Computed values

Compound  Symmetry  Method  Cohesive energy by AFQMC [eV per atom]  Share of the cohesive energy that comes from correlation [%]
Sr3SnI2  Immm  AFQMC on cohesion (with the RPA's size correction)  3.191  34
CuBe₂GaS₄  #121  AFQMC on cohesion (with the RPA's size correction)  4.22  36